DFT results

| Compound | Space group | Case | Functional | Computed lowest direct bandgap [eV] |
|---|---|---|---|---|
| O6 Pb1 Ta2 | P4/mmm | +2.25% [001] uniaxial strain, lateral dimensions fixed | HSE06 | 3.695 |
| S2 Sc2 Te1 | Immm | - | HSE06 | 2.195 |